Calculated properties

[DD-PBE0] Al4As6GaIn in No. 6, neutral indium on the aluminum site (site 2 of 4), calculated in a cell of 24 atoms: computed maximum gap around the Fermi energy = 1.615 eV, computed ε(lowest unoccupied) − ε(highest occupied) = 1.615 eV
[PBEsol] (0 1 0)-oriented double perovskite CoMnO6Y2 surface, slab thickness = 5.6 Å: total magnetic moment per atom = 0.6 μB per atom
[r2SCAN] (1 0 0)-oriented ordered Hg0.2Zn0.8Te surface in No. 119, slab thickness = 8.7 Å: EA = 3.7 eV
[r2SCAN] (11-20)-oriented sodium hydrogen sulfide surface in No. 160, slab thickness = 11.1 Å: surface energy γ = 0.3 J m-2
[r2SCAN] TiNi3Zn2 in P-3m1, Cu substituting for Zn (site 1 of 3), 1 in 12: DOS near EF (about ±0.4 eV) = 0.662 states/eV per atom
[PBEsol+SOC] pyrite platinum pernitride, ruthenium substitutional on platinum, 1 out of 8 (remark: doubtful: the moment doesn't fit the electron count, so bands are partly filled on this k-mesh): cell spin magnetic moment = 0.920 Bohr magnetons, largest single-site spin moment (m_max) = 0.521 Bohr magnetons, highest atom-resolved orbital moment mL in absolute value = 0.054 Bohr magnetons
[HSE06] CFeHfRu2 in No. 123, neutral nitrogen interstitial, 30-atom cell, μi = μi(pure element) (remark: doubtful: it includes the strain energy of another functional's geometry): formation energy = 1.2 eV
[r2SCAN] (1 1 0)-oriented Ba8Ga2Zn surface in No. 12, slab thickness = 11.0 Å: surface energy γ = 0.4 J m-2
[HSE06] (10-10)-oriented Cd2MgSe3 surface in No. 164, slab thickness = 3.4 Å: mean nearest-neighbour (NN) spacing = 2.526 Å, slab thickness between the outermost nuclei = 3.059 Å, shortest nearest-neighbor distance = 2.455 Å
[PBEsol+DMFT] (0 1 0)-oriented C2FeY2 surface in No. 12, slab thickness = 10.0 Å: largest long-lived d-shell local moment in the paramagnetic state = 0.904 Bohr magnetons, largest instantaneous d-shell magnetic moment = 1.942 Bohr magnetons, quasiparticle mass enhancement 1/Z = 1.891
[PBEsol] HfTa3C4 in Cmmm, neutral Hf vacancy, 32-atom cell: DOS near EF (about ±0.4 eV) = 0.258 states/eV per atom
[PBEsol] (0 0 1)-oriented InPd2 surface in No. 62, slab thickness = 12.4 Å: DOS near EF (about ±0.2 eV) = 0.375 states/eV per atom
[r2SCAN+rVV10] C6NNb2Ti5 in No. 1, neutral missing titanium atom (site 5 of 5), calculated in a cell of 28 atoms: DOS near EF (about ±0.4 eV) = 0.224 states/eV per atom
[SCAN+rVV10] LaAuGaAl2 in Imm2 (remark: doubtful: it includes the strain energy of another functional's geometry): heat of formation = -0.8 eV atom⁻¹
[PBEsol] B3Si2Ti5 in No. 12: DOS near EF (about ±0.4 eV) = 0.519 states/eV per atom
[PBEsol] AlSr6Zn5 in No. 65, barium substitutional on strontium (8-fold site), doped with 8.33% barium: DOS near EF (about ±0.4 eV) = 0.680 states/eV per atom